DFT results

Task: estimate the PBEsol (partly with r2SCAN force constants) + T-matrix and Boltzmann transport result for Pb$_\text{Ge}$ in zincblende Ge$_{0.5}$Si$_{0.5}$ (modeled as ordered, uncharged defects at 1E20/cm³) (remark: the same calculation in r2SCAN missed its lab check; the real, disordered material conducts heat much less well).
Answer: mean phonon-defect scattering rate from the mass change alone (0.5 THz) 0.045 ns⁻¹, mean phonon-defect scattering rate from the mass change alone (1 THz) 1.1 ns⁻¹, mean phonon-defect scattering rate from the mass change alone (1.5 THz) 14 ns⁻¹, mean phonon-defect scattering rate from the mass change alone (2 THz) 170 ns⁻¹, mean phonon-defect scattering rate from the mass change alone (3 THz) 33 ns⁻¹ and mean phonon-defect scattering rate from the mass change alone (4 THz) 34 ns⁻¹

Task: estimate the r2SCAN + T-matrix and Boltzmann transport result for Sn$_\text{Zn}$ in indium gallium zinc oxide (ZnInGaO$_{4}$) (space group R3m) (modeled as ordered, q = +2 defects at 1E20/cm³, no phonon scattering by electrons or holes) (remark: this method missed its lab check on dopants that give free carriers; the real, disordered material conducts heat much less well).
Answer: mean phonon-defect scattering rate from the mass change alone (0.5 THz) 0.0035 ns⁻¹, mean phonon-defect scattering rate from the mass change alone (1 THz) 0.066 ns⁻¹, mean phonon-defect scattering rate from the mass change alone (1.5 THz) 0.45 ns⁻¹, mean phonon-defect scattering rate from the mass change alone (2 THz) 2.8 ns⁻¹, mean phonon-defect scattering rate from the mass change alone (3 THz) 28 ns⁻¹ and mean phonon-defect scattering rate from the mass change alone (4 THz) 36 ns⁻¹

Q: What does r2SCAN + T-matrix and Boltzmann transport give for Fe$_\text{B}$ in cubic boron nitride (q = +1, defect density 1×10²⁰ cm⁻³, without phonon-carrier scattering) (remark: this method missed its lab check on dopants that give free carriers)?
A: The mean phonon-defect scattering rate from the mass change alone (3 THz) is 0.34 ns⁻¹, the mean phonon-defect scattering rate from the mass change alone (4 THz) is 1.3 ns⁻¹, the mean phonon-defect scattering rate from the mass change alone (6 THz) is 12 ns⁻¹, the mean phonon-defect scattering rate from the mass change alone (8 THz) is 120 ns⁻¹, the mean phonon-defect scattering rate from the mass change alone (12 THz) is 160 ns⁻¹ and the mean phonon-defect scattering rate from the mass change alone (16 THz) is 69 ns⁻¹.

Q: What does r2SCAN + T-matrix and Boltzmann transport give for Au$_\text{Si}$ in 4H-silicon carbide (4H crystal, h site of the Si sublattice, uncharged defects, spin 2S = 3, n$_{def}$ = 1×10²⁰ cm⁻³) (remark: this method missed its lab check; leaves out scattering by the defect's spin or reorientation)?
A: The mean phonon-defect scattering rate from the mass change alone (2 THz) is 4.3 ns⁻¹, the mean phonon-defect scattering rate from the mass change alone (3 THz) is 56 ns⁻¹, the mean phonon-defect scattering rate from the mass change alone (4 THz) is 790 ns⁻¹, the mean phonon-defect scattering rate from the mass change alone (6 THz) is 130 ns⁻¹, the mean phonon-defect scattering rate from the mass change alone (8 THz) is 62 ns⁻¹ and the mean phonon-defect scattering rate from the mass change alone (12 THz) is 68 ns⁻¹.

Q: What does HSE06 (partly with r2SCAN force constants) + T-matrix and Boltzmann transport give for Ni$_\text{Mg}$ in rocksalt magnesium oxide (charge q = 0, 2S = 2, n$_{def}$ = 1×10²⁰ cm⁻³) (remark: the same calculation in r2SCAN missed its lab check; leaves out scattering by the defect's spin or reorientation)?
A: The mean phonon-defect scattering rate from the mass change alone (2 THz) is 0.22 ns⁻¹, the mean phonon-defect scattering rate from the mass change alone (3 THz) is 1.5 ns⁻¹, the mean phonon-defect scattering rate from the mass change alone (4 THz) is 8.1 ns⁻¹, the mean phonon-defect scattering rate from the mass change alone (6 THz) is 150 ns⁻¹, the mean phonon-defect scattering rate from the mass change alone (8 THz) is 40 ns⁻¹ and the mean phonon-defect scattering rate from the mass change alone (12 THz) is 18 ns⁻¹.

Task: estimate the r2SCAN + T-matrix and Boltzmann transport result for H on N's site in β-Si3N4 (space group P63/m) (2c (on the threefold axis) N site, charge +2, no free-carrier scattering, 1e20 defects/cm³) (remark: this method missed its lab check on dopants that give free carriers; this method makes the pure crystal's conductivity far too high; rough, as a distortion around the defect is nearly unstable).
Answer: mean phonon-defect scattering rate from the mass change alone (2 THz) 0.026 ns⁻¹, mean phonon-defect scattering rate from the mass change alone (3 THz) 0.17 ns⁻¹, mean phonon-defect scattering rate from the mass change alone (4 THz) 0.33 ns⁻¹, mean phonon-defect scattering rate from the mass change alone (6 THz) 2.1 ns⁻¹, mean phonon-defect scattering rate from the mass change alone (8 THz) 9.1 ns⁻¹ and mean phonon-defect scattering rate from the mass change alone (12 THz) 16 ns⁻¹

Q: What does r2SCAN + T-matrix and Boltzmann transport give for Ta$_\text{Al}$ in cubic aluminum arsenide (charge q = 0, 2S = 2, n$_{def}$ = 1×10²⁰ cm⁻³) (remark: this method missed its lab check; leaves out scattering by the defect's spin or reorientation)?
A: The mean phonon-defect scattering rate from the mass change alone (0.5 THz) is 0.073 ns⁻¹, the mean phonon-defect scattering rate from the mass change alone (1 THz) is 1.8 ns⁻¹, the mean phonon-defect scattering rate from the mass change alone (1.5 THz) is 26 ns⁻¹, the mean phonon-defect scattering rate from the mass change alone (2 THz) is 200 ns⁻¹, the mean phonon-defect scattering rate from the mass change alone (3 THz) is 47 ns⁻¹ and the mean phonon-defect scattering rate from the mass change alone (4 THz) is 42 ns⁻¹.

Q: What does PBEsol (partly with r2SCAN force constants) + T-matrix and Boltzmann transport give for Sb$_\text{In}$ in cubic indium arsenide (space group F$\bar{4}$3m) (q = +2, defect density 1×10²⁰ cm⁻³, without phonon-carrier scattering) (remark: the same calculation in r2SCAN missed its lab check on dopants that give free carriers; the host's gap nearly or wholly closes in this functional)?
A: The mean phonon-defect scattering rate from the mass change alone (0.5 THz) is 0.00030 ns⁻¹, the mean phonon-defect scattering rate from the mass change alone (1 THz) is 0.011 ns⁻¹, the mean phonon-defect scattering rate from the mass change alone (1.5 THz) is 0.24 ns⁻¹ and the mean phonon-defect scattering rate from the mass change alone (2 THz) is 0.18 ns⁻¹.

Task: estimate the r2SCAN + T-matrix and Boltzmann transport result for Mg$_\text{Ga}$ in ZB gallium arsenide (q = -1, defect density 1×10²⁰ cm⁻³, without phonon-carrier scattering) (remark: this method missed its lab check on dopants that give free carriers).
Answer: mean phonon-defect scattering rate from the mass change alone (0.5 THz) 0.0046 ns⁻¹, mean phonon-defect scattering rate from the mass change alone (1 THz) 0.082 ns⁻¹, mean phonon-defect scattering rate from the mass change alone (1.5 THz) 0.53 ns⁻¹, mean phonon-defect scattering rate from the mass change alone (2 THz) 3.2 ns⁻¹, mean phonon-defect scattering rate from the mass change alone (3 THz) 24 ns⁻¹ and mean phonon-defect scattering rate from the mass change alone (4 THz) 5.2 ns⁻¹

Task: estimate the HSE06 (partly with r2SCAN force constants) + T-matrix and Boltzmann transport result for Ga$_\text{Al}$ in zincblende aluminum phosphide (neutral, defect concentration 1 × 10²⁰ cm⁻³) (remark: the same calculation in r2SCAN missed its lab check).
Answer: mean phonon-defect scattering rate from the mass change alone (1 THz) 0.094 ns⁻¹, mean phonon-defect scattering rate from the mass change alone (1.5 THz) 0.61 ns⁻¹, mean phonon-defect scattering rate from the mass change alone (2 THz) 2.8 ns⁻¹, mean phonon-defect scattering rate from the mass change alone (3 THz) 60 ns⁻¹, mean phonon-defect scattering rate from the mass change alone (4 THz) 65 ns⁻¹ and mean phonon-defect scattering rate from the mass change alone (6 THz) 36 ns⁻¹

Task: estimate the PBEsol (partly with r2SCAN force constants) + T-matrix and Boltzmann transport result for Si$_\text{Zn}$ in wurtzite zinc oxide (space group P6$_{3}$mc) (q = +2, defect density 1×10²⁰ cm⁻³, without phonon-carrier scattering) (remark: the same calculation in r2SCAN missed its lab check on dopants that give free carriers).
Answer: mean phonon-defect scattering rate from the mass change alone (1.5 THz) 0.28 ns⁻¹, mean phonon-defect scattering rate from the mass change alone (2 THz) 0.90 ns⁻¹, mean phonon-defect scattering rate from the mass change alone (3 THz) 8.9 ns⁻¹ and mean phonon-defect scattering rate from the mass change alone (4 THz) 24 ns⁻¹

Task: estimate the HSE06 (partly with r2SCAN force constants) + T-matrix and Boltzmann transport result for C$_\text{Ga}$ in gallium antimonide-I (q = +1, defect density 1×10²⁰ cm⁻³, without phonon-carrier scattering) (remark: the same calculation in r2SCAN missed its lab check on dopants that give free carriers).
Answer: mean phonon-defect scattering rate from the mass change alone (0.5 THz) 0.011 ns⁻¹, mean phonon-defect scattering rate from the mass change alone (1 THz) 0.21 ns⁻¹, mean phonon-defect scattering rate from the mass change alone (1.5 THz) 2.3 ns⁻¹, mean phonon-defect scattering rate from the mass change alone (2 THz) 13 ns⁻¹ and mean phonon-defect scattering rate from the mass change alone (3 THz) 16 ns⁻¹

Q: What does PBEsol (partly with r2SCAN force constants) + T-matrix and Boltzmann transport give for Hf$_\text{Ga}$ in β-gallium oxide (1×10²⁰ defects per cm³ on octahedral gallium sites, each of charge +1, ignoring scattering by free electrons and holes) (remark: the same calculation in r2SCAN missed its lab check on dopants that give free carriers)?
A: The mean phonon-defect scattering rate from the mass change alone (1.5 THz) is 1.9 ns⁻¹, the mean phonon-defect scattering rate from the mass change alone (2 THz) is 11 ns⁻¹, the mean phonon-defect scattering rate from the mass change alone (3 THz) is 71 ns⁻¹, the mean phonon-defect scattering rate from the mass change alone (4 THz) is 48 ns⁻¹ and the mean phonon-defect scattering rate from the mass change alone (6 THz) is 21 ns⁻¹.

Task: estimate the HSE06 (partly with r2SCAN force constants) + T-matrix and Boltzmann transport result for Ca$_\text{Ge}$ in alpha-germanium (q = -2, Ca relaxed off-site to a vacancy–interstitial-like geometry, no electron–phonon scattering, defect density 1e20 cm⁻³) (remark: the same calculation in r2SCAN missed its lab check on dopants that give free carriers; from a small supercell, whose images affect the defect strongly).
Answer: mean phonon-defect scattering rate from the mass change alone (0.5 THz) 0.0021 ns⁻¹, mean phonon-defect scattering rate from the mass change alone (1 THz) 0.035 ns⁻¹, mean phonon-defect scattering rate from the mass change alone (1.5 THz) 0.22 ns⁻¹, mean phonon-defect scattering rate from the mass change alone (2 THz) 1.5 ns⁻¹, mean phonon-defect scattering rate from the mass change alone (3 THz) 8.4 ns⁻¹ and mean phonon-defect scattering rate from the mass change alone (4 THz) 8.9 ns⁻¹

Task: estimate the PBEsol (partly with r2SCAN force constants) + T-matrix and Boltzmann transport result for C$_\text{N}$ in wurtzite aluminum nitride (space group P6$_{3}$mc) (charge 0, 1 unpaired e⁻, defect conc. 1E20/cm³) (remark: the same calculation in r2SCAN missed its lab check; leaves out scattering by the defect's spin or reorientation; from a small supercell, whose images affect the defect strongly; rough, as a distortion around the defect is nearly unstable; the force constants are rough; sensitive to a small gap between the defect's levels).
Answer: mean phonon-defect scattering rate from the mass change alone (2 THz) 0.00070 ns⁻¹, mean phonon-defect scattering rate from the mass change alone (3 THz) 0.0035 ns⁻¹, mean phonon-defect scattering rate from the mass change alone (4 THz) 0.011 ns⁻¹, mean phonon-defect scattering rate from the mass change alone (6 THz) 0.066 ns⁻¹, mean phonon-defect scattering rate from the mass change alone (8 THz) 0.25 ns⁻¹ and mean phonon-defect scattering rate from the mass change alone (12 THz) 0.16 ns⁻¹

Q: What does r2SCAN + T-matrix and Boltzmann transport give for vanadium on the indium site in cubic indium phosphide (space group F$\bar{4}$3m) (charge q = 0, 2S = 2, n$_{def}$ = 1×10²⁰ cm⁻³) (remark: this method missed its lab check; leaves out scattering by the defect's spin or reorientation)?
A: The mean phonon-defect scattering rate from the mass change alone (0.5 THz) is 0.015 ns⁻¹, the mean phonon-defect scattering rate from the mass change alone (1 THz) is 0.30 ns⁻¹, the mean phonon-defect scattering rate from the mass change alone (1.5 THz) is 2.3 ns⁻¹, the mean phonon-defect scattering rate from the mass change alone (2 THz) is 13 ns⁻¹ and the mean phonon-defect scattering rate from the mass change alone (3 THz) is 60 ns⁻¹.

Q: What does r2SCAN + T-matrix and Boltzmann transport give for N on C's site in C (space group Fd-3m) (neutral, 1 unpaired electron, 1e20 defects/cm³) (remark: this method missed its lab check; leaves out scattering by the defect's spin or reorientation)?
A: The mean phonon-defect scattering rate from the mass change alone (4 THz) is 0.0012 ns⁻¹, the mean phonon-defect scattering rate from the mass change alone (6 THz) is 0.0063 ns⁻¹, the mean phonon-defect scattering rate from the mass change alone (8 THz) is 0.022 ns⁻¹, the mean phonon-defect scattering rate from the mass change alone (12 THz) is 0.14 ns⁻¹, the mean phonon-defect scattering rate from the mass change alone (16 THz) is 0.82 ns⁻¹ and the mean phonon-defect scattering rate from the mass change alone (24 THz) is 2.8 ns⁻¹.

Task: estimate the HSE06 (partly with r2SCAN force constants) + T-matrix and Boltzmann transport result for Fe$_\text{B}$ in cubic boron arsenide (charge 0, 1 unpaired e⁻, defect conc. 1E20/cm³) (remark: the same calculation in r2SCAN missed its lab check; leaves out scattering by the defect's spin or reorientation; rough, as its spin state depends on the k-points).
Answer: mean phonon-defect scattering rate from the mass change alone (1.5 THz) 0.085 ns⁻¹, mean phonon-defect scattering rate from the mass change alone (2 THz) 0.30 ns⁻¹, mean phonon-defect scattering rate from the mass change alone (3 THz) 2.3 ns⁻¹, mean phonon-defect scattering rate from the mass change alone (4 THz) 16 ns⁻¹, mean phonon-defect scattering rate from the mass change alone (6 THz) 17 ns⁻¹ and mean phonon-defect scattering rate from the mass change alone (8 THz) 7.3 ns⁻¹

Q: What does HSE06 (partly with r2SCAN force constants) + T-matrix and Boltzmann transport give for N$_\text{O}$ in bixbyite indium oxide (charge state +3, 2 unpaired electrons, off-center N, free-carrier scattering neglected, defect concentration 1 × 10²⁰ cm⁻³) (remark: the same calculation in r2SCAN missed its lab check on dopants that give free carriers; leaves out scattering by the defect's spin or reorientation; rough, as an atom is too loosely held to be harmonic)?
A: The mean phonon-defect scattering rate from the mass change alone (0.5 THz) is 4.3e-06 ns⁻¹, the mean phonon-defect scattering rate from the mass change alone (1 THz) is 6.5e-05 ns⁻¹, the mean phonon-defect scattering rate from the mass change alone (1.5 THz) is 0.00032 ns⁻¹, the mean phonon-defect scattering rate from the mass change alone (2 THz) is 0.00095 ns⁻¹, the mean phonon-defect scattering rate from the mass change alone (3 THz) is 0.0036 ns⁻¹ and the mean phonon-defect scattering rate from the mass change alone (4 THz) is 0.0043 ns⁻¹.

Q: What does r2SCAN + T-matrix and Boltzmann transport give for In$_\text{Zr}$ in m-zirconia (q = -1, defect density 1×10²⁰ cm⁻³, without phonon-carrier scattering) (remark: this method missed its lab check on dopants that give free carriers; the host's anharmonic force constants fit less well than usual)?
A: The mean phonon-defect scattering rate from the mass change alone (1.5 THz) is 0.037 ns⁻¹, the mean phonon-defect scattering rate from the mass change alone (2 THz) is 0.13 ns⁻¹, the mean phonon-defect scattering rate from the mass change alone (3 THz) is 1.2 ns⁻¹, the mean phonon-defect scattering rate from the mass change alone (4 THz) is 4.5 ns⁻¹, the mean phonon-defect scattering rate from the mass change alone (6 THz) is 5.5 ns⁻¹ and the mean phonon-defect scattering rate from the mass change alone (8 THz) is 5.9 ns⁻¹.

Task: estimate the r2SCAN + T-matrix and Boltzmann transport result for F on Si's site in diamond cubic Si (space group Fd-3m) (charge +1, F relaxed off the site, no free-carrier scattering, 1e20 defects/cm³) (remark: this method missed its lab check on dopants that give free carriers; rough, as an atom is too loosely held to be harmonic).
Answer: mean phonon-defect scattering rate from the mass change alone (1 THz) 0.0027 ns⁻¹, mean phonon-defect scattering rate from the mass change alone (1.5 THz) 0.014 ns⁻¹, mean phonon-defect scattering rate from the mass change alone (2 THz) 0.049 ns⁻¹, mean phonon-defect scattering rate from the mass change alone (3 THz) 0.35 ns⁻¹, mean phonon-defect scattering rate from the mass change alone (4 THz) 2.2 ns⁻¹ and mean phonon-defect scattering rate from the mass change alone (6 THz) 6.8 ns⁻¹

Task: estimate the r2SCAN + T-matrix and Boltzmann transport result for Cu$_\text{Al}$ in alpha-alumina (charge q = 0, 2S = 2, n$_{def}$ = 1×10²⁰ cm⁻³) (remark: this method missed its lab check; leaves out scattering by the defect's spin or reorientation).
Answer: mean phonon-defect scattering rate from the mass change alone (2 THz) 0.15 ns⁻¹, mean phonon-defect scattering rate from the mass change alone (3 THz) 0.94 ns⁻¹, mean phonon-defect scattering rate from the mass change alone (4 THz) 4.4 ns⁻¹, mean phonon-defect scattering rate from the mass change alone (6 THz) 80 ns⁻¹, mean phonon-defect scattering rate from the mass change alone (8 THz) 84 ns⁻¹ and mean phonon-defect scattering rate from the mass change alone (12 THz) 37 ns⁻¹

Task: estimate the PBEsol (partly with r2SCAN force constants) + T-matrix and Boltzmann transport result for Sb on B's site in zinc-blende BP (space group F-43m) (charge +1, 1 unpaired electron, no free-carrier scattering, 1e20 defects/cm³) (remark: the same calculation in r2SCAN missed its lab check on dopants that give free carriers; leaves out scattering by the defect's spin or reorientation; from a small supercell, whose images affect the defect strongly).
Answer: mean phonon-defect scattering rate from the mass change alone (1.5 THz) 0.61 ns⁻¹, mean phonon-defect scattering rate from the mass change alone (2 THz) 2.4 ns⁻¹, mean phonon-defect scattering rate from the mass change alone (3 THz) 28 ns⁻¹, mean phonon-defect scattering rate from the mass change alone (4 THz) 400 ns⁻¹, mean phonon-defect scattering rate from the mass change alone (6 THz) 94 ns⁻¹ and mean phonon-defect scattering rate from the mass change alone (8 THz) 70 ns⁻¹

Task: estimate the r2SCAN + T-matrix and Boltzmann transport result for O on N's site in wurtzite GaN (space group P63mc) (charge +1, no free-carrier scattering, 1e20 defects/cm³) (remark: this method missed its lab check on dopants that give free carriers).
Answer: mean phonon-defect scattering rate from the mass change alone (1 THz) 3.6e-05 ns⁻¹, mean phonon-defect scattering rate from the mass change alone (1.5 THz) 0.00018 ns⁻¹, mean phonon-defect scattering rate from the mass change alone (2 THz) 0.00056 ns⁻¹, mean phonon-defect scattering rate from the mass change alone (3 THz) 0.0028 ns⁻¹, mean phonon-defect scattering rate from the mass change alone (4 THz) 0.011 ns⁻¹ and mean phonon-defect scattering rate from the mass change alone (6 THz) 0.017 ns⁻¹